Computed values

With harmonic transition-state theory on r2SCAN+rVV10//rev-vdW-DF2, we obtain for the reaction Rh(acac)(cod)* → Rh(cod)* + acac* on Rh(211) precovered with 11.2 B per nm² (1.78 nm² cell, acac: acetylacetonate, cod: 1,5-cyclooctadiene) (remark: the same calculation in rev-vdW-DF2 missed its lab check on clean surfaces' barriers; the surface itself rearranges; the slab's lower magnetic state isn't used; may be too fast, as any rise to the separated fragments isn't counted) a log10 of the forward rate constant in s⁻¹ (200 °C) of 8.1, a log10 of the forward rate constant in s⁻¹ (300 °C) of 9.0 and a log10 of the forward rate constant in s⁻¹ (400 °C) of 9.6.
With harmonic transition-state theory on optB88-vdW//rev-vdW-DF2, we obtain for the reaction Cu(Me-amd)* → Cu* + Me-amd* on Al-terminated θ-CuAl2(001) precovered with 6.8 CH3 per nm² (1.46 nm² cell, Me-amd: N,N'-dimethylacetamidinate) (remark: the same calculation in rev-vdW-DF2 missed its lab check on clean surfaces' barriers; the surface itself rearranges; the layer rearranges into a higher form than its reference, and a lower one may exist; the saddle has no imaginary mode on a rigid slab; may be too fast, as any rise to the separated fragments isn't counted) a log10 of the forward rate constant in s⁻¹ (200 °C) of 10.6, a log10 of the forward rate constant in s⁻¹ (300 °C) of 10.8 and a log10 of the forward rate constant in s⁻¹ (400 °C) of 11.0.
With harmonic transition-state theory on RPBE//rev-vdW-DF2, we obtain for acac(ads) + N2H4(ads) → Hacac(ads) + NH2NH(ads) on Ir(100) (Hacac: acetylacetone (enol), acac: acetylacetonate) (remark: the barrier may be too low, as DFT didn't follow the whole path) a log10 of the forward rate constant in s⁻¹ (200 °C, per site at unit coverages) of 7.2, a log10 of the forward rate constant in s⁻¹ (300 °C, per site at unit coverages) of 8.3, a log10 of the forward rate constant in s⁻¹ (400 °C, per site at unit coverages) of 9.1 and a log10 of the backward rate constant in s⁻¹ (300 °C, per site at unit coverages) of 8.1.
With harmonic transition-state theory on optB88-vdW//rev-vdW-DF2, we obtain for the conversion of adsorbed CH2CCH2 and adsorbed oxygen into adsorbed CH2CCH and adsorbed OH on Pt(111) (remark: the same calculation in rev-vdW-DF2 missed its lab check on barriers) a log10 of the forward rate constant in s⁻¹ (200 °C, per site at unit coverages) of 0.2, a log10 of the forward rate constant in s⁻¹ (300 °C, per site at unit coverages) of 2.5, a log10 of the forward rate constant in s⁻¹ (400 °C, per site at unit coverages) of 4.0 and a log10 of the backward rate constant in s⁻¹ (300 °C, per site at unit coverages) of 3.0.
Calculations on the reaction H2O* → OH* + H* on Ru(10-15) precovered with 2.2 tmm per nm² (1.35 nm² cell, tmm: trimethylenemethane) with harmonic transition-state theory on rev-vdW-DF2 (remark: this method missed its lab check on clean surfaces' barriers; the layer rearranges into a lower form than its reference; the layer has a lower arrangement that the search missed; counts from the reactant's rearranged layer; the search may have missed a lower arrangement of the layer) yield a log10 of the forward rate constant in s⁻¹ (200 °C) of 8.0, a log10 of the forward rate constant in s⁻¹ (300 °C) of 8.8 and a log10 of the forward rate constant in s⁻¹ (400 °C) of 9.4.
With harmonic transition-state theory on optB88-vdW//rev-vdW-DF2, we obtain for the dissociation step *(CH3)2NNH2 → *N(CH3)2 + *NH2 on Br/Mo(110) with 5.3 Br atoms per nm² already on the surface (lateral cell area: 1.12 nm²) (remark: the same calculation in rev-vdW-DF2 missed its lab check on clean surfaces' barriers; the layer rearranges into a higher form than its reference, and a lower one may exist; may be too fast, as any rise to the separated fragments isn't counted) a log10 of the forward rate constant in s⁻¹ (200 °C) of 9.1, a log10 of the forward rate constant in s⁻¹ (300 °C) of 9.9 and a log10 of the forward rate constant in s⁻¹ (400 °C) of 10.4.
With harmonic transition-state theory on optB88-vdW//rev-vdW-DF2, we obtain for the elementary step Al(CH3)2Cl2* → Al(CH3)Cl2* + CH3* over Al/Cu-terminated η2-CuAl(001) with lattice axes ordered b < c < a (remark: the same calculation in rev-vdW-DF2 missed its lab check on barriers) a log10 of the forward rate constant in s⁻¹ (200 °C) of 6.4, a log10 of the forward rate constant in s⁻¹ (300 °C) of 7.2, a log10 of the forward rate constant in s⁻¹ (400 °C) of 7.8 and a log10 of the backward rate constant in s⁻¹ (300 °C, per site at unit coverages) of 3.1.
With harmonic transition-state theory on optB88-vdW//rev-vdW-DF2, we obtain for the reaction HMe-amd* → Me-amd* + H* on Al-terminated Ni2Al3(10-11) (HMe-amd: N,N'-dimethylacetamidine, Me-amd: N,N'-dimethylacetamidinate) (remark: the same calculation in rev-vdW-DF2 missed its lab check on barriers) a log10 of the forward rate constant in s⁻¹ (200 °C) of 4.1, a log10 of the forward rate constant in s⁻¹ (300 °C) of 5.8, a log10 of the forward rate constant in s⁻¹ (400 °C) of 7.1, a log10 of the backward rate constant in s⁻¹ (300 °C, per site at unit coverages) of -2.2 and a log10 of the reaction probability per collision from the gas (300 °C) of 0.0.
Calculations on the reaction Al(dmap)Cl2* → Al(dmap)Cl* + Cl* on Al-terminated NiAl(100) (dmap: 1-dimethylamino-2-propoxide) with harmonic transition-state theory on rev-vdW-DF2 (remark: this method missed its lab check on barriers) yield a log10 of the forward rate constant in s⁻¹ (200 °C) of 11.8, a log10 of the forward rate constant in s⁻¹ (300 °C) of 11.9, a log10 of the forward rate constant in s⁻¹ (400 °C) of 12.0, a log10 of the backward rate constant in s⁻¹ (300 °C, per site at unit coverages) of 10.0 and a log10 of the reaction probability per collision from the gas (300 °C) of 0.0.
With harmonic transition-state theory on rev-vdW-DF2, we obtain for the surface reaction CH2CCHCCH(ads) → CH2CCHCC(ads) + H(ads) on ScSi(010) with mixed Sc/Si termination (c < a < b) (remark: this method missed its lab check on barriers) a log10 of the forward rate constant in s⁻¹ (200 °C) of -0.9, a log10 of the forward rate constant in s⁻¹ (300 °C) of 1.7, a log10 of the forward rate constant in s⁻¹ (400 °C) of 3.5, a log10 of the backward rate constant in s⁻¹ (300 °C, per site at unit coverages) of 4.6 and a log10 of the reaction probability per collision from the gas (300 °C) of 0.0.
With harmonic transition-state theory on r2SCAN+rVV10//rev-vdW-DF2, we obtain for CH4* → CH3* + H* on the Mo/Si-terminated (110) surface of tetragonal MoSi2 (remark: the same calculation in rev-vdW-DF2 missed its lab check on barriers) a log10 of the forward rate constant in s⁻¹ (200 °C) of 2.3, a log10 of the forward rate constant in s⁻¹ (300 °C) of 3.9, a log10 of the forward rate constant in s⁻¹ (400 °C) of 5.1, a log10 of the backward rate constant in s⁻¹ (300 °C, per site at unit coverages) of 8.8 and a log10 of the reaction probability per collision from the gas (300 °C) of -7.4.
Calculations on the surface step Al(C2H5)2(CH3O)* → Al(C2H5)(CH3O)* + C2H5* on Al-terminated ZrAl3(110) with the D0₂₃ structure with harmonic transition-state theory on optB88-vdW//rev-vdW-DF2 (remark: the same calculation in rev-vdW-DF2 missed its lab check on barriers) yield a log10 of the forward rate constant in s⁻¹ (200 °C) of 11.6, a log10 of the forward rate constant in s⁻¹ (300 °C) of 11.8, a log10 of the forward rate constant in s⁻¹ (400 °C) of 11.8, a log10 of the backward rate constant in s⁻¹ (300 °C, per site at unit coverages) of 9.2 and a log10 of the reaction probability per collision from the gas (300 °C) of 0.0.
Calculations on the reaction Ti(CH3)Cl3* + H* → Ti(CH3)Cl2* + HCl* on Si/Ti-terminated C54-TiSi2(131) (axes a < b < c) with harmonic transition-state theory on rev-vdW-DF2 (remark: this method missed its lab check on barriers; the path's real top is probably higher; probably too high; only an estimate, as no saddle converged; a reactant or product has no intact minimum) yield a log10 of the forward rate constant in s⁻¹ (200 °C, per site at unit coverages) of -8.6, a log10 of the forward rate constant in s⁻¹ (300 °C, per site at unit coverages) of -4.5 and a log10 of the forward rate constant in s⁻¹ (400 °C, per site at unit coverages) of -1.6.
With harmonic transition-state theory on optB88-vdW//rev-vdW-DF2, we obtain for the reaction NiCl* + H* → Ni* + HCl* on Ni/Si-terminated NiSi(010) (axes b < a < c) (remark: the same calculation in rev-vdW-DF2 missed its lab check on barriers; the surface itself rearranges) a log10 of the forward rate constant in s⁻¹ (200 °C, per site at unit coverages) of -2.7, a log10 of the forward rate constant in s⁻¹ (300 °C, per site at unit coverages) of 0.2, a log10 of the forward rate constant in s⁻¹ (400 °C, per site at unit coverages) of 2.2 and a log10 of the backward rate constant in s⁻¹ (300 °C, per site at unit coverages) of 11.0.
With harmonic transition-state theory on r2SCAN+rVV10//rev-vdW-DF2, we obtain for the reaction AlH3Cl* + RuCl3* → RuHCl3* + AlH2Cl* on Al/Ru-terminated RuAl(110) (remark: the same calculation in rev-vdW-DF2 missed its lab check on barriers; the path may rise further; only an estimate, as no saddle converged; the slab's lower magnetic state isn't used) a log10 of the forward rate constant in s⁻¹ (200 °C, per site at unit coverages) of 10.0, a log10 of the forward rate constant in s⁻¹ (300 °C, per site at unit coverages) of 10.5, a log10 of the forward rate constant in s⁻¹ (400 °C, per site at unit coverages) of 10.9 and a log10 of the backward rate constant in s⁻¹ (300 °C, per site at unit coverages) of 0.2.